| Formula | Functional | Work of separation per unit interface area [J m⁻²] | Distance between the closest film and substrate atoms [Å] | Interfacial dipole shift [eV] |
|---|---|---|---|---|
| I-42d CuInS2(101) on I-42d CuAlSe2(101), fit 3 | r2SCAN+rVV10 | 0.67 | 2.21 | 0.46 |